At the HSE level, As incorporated on the Si sublattice (AsSi) (site 4 of 4) in Co₅Ni₃Si₄ (cobalt nickel silicide) (Pm, No. 6) (1 out of 8) shows an electronic density of states near the Fermi level (within about 0.4 eV) of 0.368 states/eV per atom.
According to MS0, a sheet of MgSn4ZnO6 (Cm) (1 layer) (remark: doubtful) has an ionisation energy of 5.30 eV.
At the r²SCAN level, the (100) face of Mg₂ZnN₂ (magnesium zinc nitride) (C2/m, No. 12) (9.3 Å thick film) shows a specific surface energy of 1.23 J/m^2.
According to M06-SX, N incorporated on the O sublattice (N_O) (site 4 of 4) in Ti₃VO₈ (titanium vanadium oxide) (P2/m, No. 10) (1 out of 32) has a calculated max. energy gap near EF of 3.182 eV, a calculated ε(lowest unoccupied) − ε(highest occupied) of 3.182 eV, a net μ_spin per cell of 3 μ_B and a largest on-site spin moment of 1.046 μ_B.
At the HSE level, Pb₄SnS₃Se₂ (010) (Cm, No. 8) (6.3 Å thick film) shows an ionisation energy of 4.68 eV.
According to r²SCAN+SOC, Ag incorporated on the Cu sublattice (AgCu) in intermetallic Ca₄Cu (P1̄, No. 2) (1 out of 6) has an electronic density of states near the Fermi level (within about 0.4 eV) of 0.899 states/eV per atom.
At the MS1 level, Cs₂MgCl₄ (cesium magnesium chloride) (I4/mmm, No. 139) shows a calculated VBM–CBM gap of 5.70 eV.
At the PET-OMat-S (machine-learned potential) level, a neutral Cr-on-W antisite defect (CrW) (site 2 of 3) in W₃CrCN₃ (P3m1, No. 156) (supercell size: 32 atoms, reference: pure elements) shows a ΔEf of -0.25 eV.
According to HSE, a neutral Au vacancy defect (VAu) in Li₇AuN₂ (lithium gold nitride) (Cmmm, No. 65) (40 atoms/cell) has a calculated max. energy gap near EF of 0.762 eV, a calculated ε(lowest unoccupied) − ε(highest occupied) of 0.316 eV, a net μ_spin per cell of 1 μ_B and a largest on-site spin moment of 0.016 μ_B.
At the WC level, TiMnCoGe (titanium manganese cobalt germanide) (F4̄3m, No. 216) (remark: doubtful: it includes the strain energy of another functional's geometry) shows a ΔEf of -0.46 eV per atom.
According to HSE, the (001) surface of NaCuZrTe3 (Pnma) (5.4 Å film) has a calculated VBM–CBM gap of 1.24 eV.
According to TM, intermetallic Ir₂Rh₃ (010) (P2₁/m, No. 11) (7.6 Å thick film) has a workfunction of 5.32 eV.